Simulation summary

CuPd7S8 (space group Pm)
functional: r2SCAN meta-GGA
atomic volume: 17.3 Å^3/atom

Pd-Pt-Al compound Pd2Pt3Al2 (space group Ibam, orthorhombic), (112) face
functional: r2SCAN meta-GGA
E_surf: 1.70 J/m²

Mg2AlO2(BO3) (space group Pbam, orthorhombic), ion: Mn2+
functional: r2SCAN+U, scaled to measurement
r²SCAN+U emission energy Eem of Mn²⁺: 1.58 eV

In2WO6 (space group P212121)
functional: r2SCAN meta-GGA
crystallographic density Dx: 7.65 g cm⁻³
energy above the convex hull of competing phases: 8 meV per atom
E_coh per atom: 5.36 eV atom⁻¹